Computed values

| Crystal | Space group | Theory | Remark | Highest Γ-point phonon frequency [cm-1] |
|---|---|---|---|---|
| In3BP4 | Amm2 | PET-OMat-S (machine-learned potential) | without LO-TO splitting | 597 |